DFT results

Calculations on fcc copper(111) electrodes sandwiching roughly 5 Å of melt-quenched TiN (lowest-energy sample out of 3 small ones, listed bottom-up, close-packed directions aligned, the two leads aligned) with r2SCAN meta-GGA (remark: a learned potential made the glass; the film has reacted with the leads) yield a q$_{Bader}$(Ti), interlayer average of 1.74 e and a q$_{Bader}$(N), interlayer average of -1.63 e.